First-principles data

| Crystal | System | Functional | Remark | Result |
|---|---|---|---|---|
| B1-phase GaN with Dy occupying 16.7% of cation sites | stress-free, one quasi-random Ga40Dy8N48 cell | r2SCAN+rVV10 | - | volume/cation 21.78 Å^3 |
| polar orthorhombic (Pca21) ZrO2 with Si on 6.25% of the cation sites, with the dopants filling adjacent cation planes in turn, normal to the polar phase's b axis | stress-free, Zr30Si2O64 cell, lowest unconstrained path found for polarization reversal in 32 formula units | r2SCAN+rVV10 | - | volume per cation site at the transition state 33.64 Å^3; calculated energy band gap (at the transition state) 4.42 eV |
| wurtzite-type Al0.67Sc0.33N with lanthanum substituted on 16.7% of the cation sites | (0001) film at -2% biaxial strain, one quasi-random Al24Sc16La8N48 cell | r2SCAN+rVV10 | - | volume/cation 25.62 Å^3; c/a ratio 1.576; mean wurtzite internal parameter u 0.3899; mean in-plane stress (tensile positive) -4.2 GPa |
| O-deficient, N-doped tetragonal ZrO2 (P42/nmc) with 3.12% N on anion sites and 1.56% compensating vacancies on O sites | clamped to the polar phase's (001) plane at +2% biaxial strain, in its own lowest orientation, Zr32O61N2 cell | r2SCAN+rVV10 | the tetragonal cell is distorted, and is tetragonal only on average | volume/cation 35.29 Å^3; mean in-plane stress (tensile positive) 0.5 GPa |
| AlN (wurtzite), Zn content 16.7% and Si content 16.7% of cation sites | (0001) film at -3% biaxial strain, one quasi-random Al32Zn8Si8N48 cell | r2SCAN+rVV10 | - | volume/cation 19.86 Å^3; c/a ratio 1.690; mean wurtzite internal parameter u 0.3712; mean in-plane stress (tensile positive) -15.7 GPa |
| wurtzite-type ZnO with magnesium substituted on 66.7% of the cation sites | (0001) film at +2% biaxial strain, one quasi-random Mg32Zn16O48 cell, lowest unconstrained path found for polarization reversal in 48 formula units | r2SCAN+rVV10 | - | volume per cation site at the transition state 21.05 Å^3; transition-state c/a ratio 1.325; calculated energy band gap (at the transition state) 2.89 eV |
| tetragonal (P42/nmc) ZrO2 with Si on 3.12% of the cation sites and uncompensated vacancies on 1.56% of the O sites | stress-free, one quasi-random Zr31SiO63 cell | r2SCAN+rVV10 | - | volume/cation 33.32 Å^3 |
| polar orthorhombic (Pca21) Hf0.5Zr0.5O2 with Mg on 3.12% of the cation sites and compensating vacancies on 1.56% of the O sites | clamped to the polar phase's (001) plane at -2% biaxial strain, in its own lowest orientation, one quasi-random Zr16Hf15MgO63 cell | r2SCAN+rVV10 | - | volume/cation 33.38 Å^3; mean in-plane stress (tensile positive) -1.4 GPa |
| ZrO2 in the tetragonal P42/nmc structure with Be replacing 6.25% of the cations, charge-balanced by vacancies on 3.12% of the O sites | stress-free, one quasi-random Zr30Be2O62 cell | r2SCAN+rVV10 | - | volume/cation 33.23 Å^3 |
| HfO2, o-phase, Pbca, antipolar | clamped to the polar phase's (011) plane at +3% biaxial strain, in its own lowest orientation | r2SCAN+rVV10 | - | volume/cation 34.14 Å^3; mean in-plane stress (tensile positive) 13.1 GPa |
| polar orthorhombic (Pca21) Hf0.5Zr0.5O2 with Ga on 6.25% of the cation sites and compensating vacancies on 1.56% of the O sites | clamped to the polar phase's (111) plane at +2% biaxial strain, in its own lowest orientation, one quasi-random Hf15Zr15Ga2O63 cell | r2SCAN+rVV10 | - | volume/cation 34.02 Å^3; mean in-plane stress (tensile positive) 5.2 GPa |
| polar orthorhombic (Pca21) HfO2 with Ca on 3.12% of the cation sites and compensating vacancies on 1.56% of the O sites | (001) film at -1% biaxial strain, one quasi-random Hf31CaO63 cell | r2SCAN+rVV10 | - | volume/cation 32.83 Å^3; mean polar shift of the anions from ideal fluorite positions 0.283 Å; mean in-plane stress (tensile positive) -4.9 GPa |
| Be/O co-substituted wurtzite GaN (4.17% of cation sites Be, 4.17% of anion sites O) | stress-free, one quasi-random Ga46Be2N46O2 cell | r2SCAN+rVV10 | - | volume/cation 22.34 Å^3; c/a ratio 1.626; mean wurtzite internal parameter u 0.3763 |
| layered hexagonal AlN doped with 16.7 cat% Lu, held flat | clamped to the wurtzite phase's (0001) plane at -3% biaxial strain, one quasi-random Al40Lu8N48 cell | r2SCAN+rVV10 | - | volume/cation 20.65 Å^3; c/a ratio 1.585; mean in-plane stress (tensile positive) -41.8 GPa |
| polar o-Hf0.5Zr0.5O2 co-doped on the cation sublattice with Ga (12.5%) and Ta (12.5%) | stress-free, one quasi-random Hf12Zr12Ga4Ta4O64 cell, uniform polarization reversal with oxygen crossing the cation planes, through Pbcm | r2SCAN+rVV10 | - | volume per cation site at the transition state 31.91 Å^3; calculated energy band gap (at the transition state) 3.97 eV |
| polar orthorhombic (Pca21) ZrO2 with Gd on 6.25% of the cation sites, Ti on 3.12% of the cation sites and compensating vacancies on 1.56% of the O sites | stress-free, one quasi-random Zr29Gd2TiO63 cell, uniform polarization reversal through the tetragonal structure | r2SCAN+rVV10 | 4f levels left out | volume per cation site at the transition state 34.19 Å^3; calculated energy band gap (at the transition state) 3.23 eV |
| polar orthorhombic (Pca21) HfO2 with Y on 6.25% of the cation sites and compensating vacancies on 1.56% of the O sites, with the dopants filling adjacent cation planes in turn, normal to the polar phase's b axis | stress-free, Hf30Y2O63 cell, uniform polarization reversal with the polar and spacer layers swapping roles | r2SCAN+rVV10 | another path to the same state is lower | volume per cation site at the transition state 35.64 Å^3; calculated energy band gap (at the transition state) 3.94 eV |
| Hf0.5Zr0.5O2 in the tetragonal P42/nmc structure with Sc replacing 12.5% of the cations, charge-balanced by vacancies on 3.12% of the O sites | clamped to the polar phase's (001) plane at -2% biaxial strain, in its own lowest orientation, one quasi-random Hf14Zr14Sc4O62 cell | r2SCAN+rVV10 | - | volume/cation 32.57 Å^3; mean in-plane stress (tensile positive) -3.7 GPa |
| calcium-doped Hf0.5Zr0.5O2 in the polar Pca2_1 phase, Ca on 3.12% of cation sites with compensating V_O on 1.56% of O sites | clamped to the polar phase's (001) plane at -3% biaxial strain, in its own lowest orientation, one quasi-random Zr16Hf15CaO63 cell | r2SCAN+rVV10 | - | volume/cation 33.13 Å^3; mean in-plane stress (tensile positive) -5.3 GPa |
| polar orthorhombic (Pca21) HfO2 with Sn on 3.12% of the cation sites | stress-free, one quasi-random Hf31SnO64 cell, uniform polarization reversal with oxygen crossing the cation planes, through Pbcm | r2SCAN+rVV10 | - | volume per cation site at the transition state 32.27 Å^3; calculated energy band gap (at the transition state) 4.55 eV |
| rock salt-type GaN:Mg,Hf (8.33% Mg, 8.33% Hf, relative to all cations) | stress-free, one quasi-random Ga40Mg4Hf4N48 cell | r2SCAN+rVV10 | - | volume/cation 19.30 Å^3 |
| AlN in the layered hexagonal phase, with the layers constrained to be flat | clamped to the wurtzite phase's (0001) plane at -3% biaxial strain | r2SCAN+rVV10 | - | volume/cation 17.94 Å^3; c/a ratio 1.518; mean in-plane stress (tensile positive) -62.6 GPa |
| rock salt-type AlN:Ca,Ta (25% Ca, 12.5% Ta, relative to all cations) | stress-free, one quasi-random Al30Ca12Ta6N48 cell | r2SCAN+rVV10 | - | volume/cation 21.37 Å^3 |
| wurtzite AlN with Be on 8.33% of the cation sites and O on 8.33% of the anion sites | stress-free, one quasi-random Al44Be4N44O4 cell | r2SCAN+rVV10 | - | volume/cation 20.38 Å^3; c/a ratio 1.595; mean wurtzite internal parameter u 0.3795 |
| wurtzite-type GaN with boron substituted on 4.17% of the cation sites | (0001) film at +1% biaxial strain, one quasi-random Ga46B2N48 cell, uniform polarization reversal through the layered hexagonal structure | r2SCAN+rVV10 | - | volume per cation site at the transition state 22.11 Å^3; transition-state c/a ratio 1.584; calculated energy band gap (at the transition state) 2.43 eV |
| polar orthorhombic (Pca21) HfO2 with Si on 6.25% of the cation sites | (001) film at 0% biaxial strain, one quasi-random Hf30Si2O64 cell, lowest unconstrained path found for polarization reversal in 32 formula units | r2SCAN+rVV10 | - | volume per cation site at the transition state 33.20 Å^3; calculated energy band gap (at the transition state) 4.98 eV |
| polar orthorhombic (Pca21) Hf0.5Zr0.5O2 with Lu on 18.8% of the cation sites and compensating vacancies on 4.69% of the O sites | stress-free, one quasi-random Hf13Zr13Lu6O61 cell | r2SCAN+rVV10 | the polar phase is strongly distorted | volume/cation 34.04 Å^3; mean polar shift of the anions from ideal fluorite positions 0.191 Å |
| polar orthorhombic (Pca21) ZrO2 with Sc on 6.25% of the cation sites and compensating vacancies on 1.56% of the O sites | (111) film at +3% biaxial strain, one quasi-random Zr30Sc2O63 cell, lowest unconstrained path found for polarization reversal in 32 formula units | r2SCAN+rVV10 | the polar phase is strongly distorted | volume per cation site at the transition state 34.79 Å^3; calculated energy band gap (at the transition state) 4.08 eV |
| wurtzite GaN with Nd on 8.33% of the cation sites | stress-free, one quasi-random Ga44Nd4N48 cell | r2SCAN+rVV10 | - | volume/cation 23.83 Å^3; c/a ratio 1.615; mean wurtzite internal parameter u 0.3789 |
| layered hexagonal AlN doped with 8.33 cat% La, held flat | clamped to the wurtzite phase's (0001) plane at +1% biaxial strain, one quasi-random Al44La4N48 cell | r2SCAN+rVV10 | - | volume/cation 20.73 Å^3; c/a ratio 1.446; mean in-plane stress (tensile positive) -19.9 GPa |
| layered hexagonal GaN doped with 8.33 cat% B, held flat | clamped to the wurtzite phase's (0001) plane at +1% biaxial strain, one quasi-random Ga44B4N48 cell | r2SCAN+rVV10 | - | volume/cation 21.95 Å^3; c/a ratio 1.612; mean in-plane stress (tensile positive) -8.1 GPa |
| tetragonal (P42/nmc) Hf0.5Zr0.5O2 with N on 1.56% of the anion sites and F on 1.56% of the anion sites | stress-free, one quasi-random Hf16Zr16O62NF cell | r2SCAN+rVV10 | - | volume/cation 33.40 Å^3 |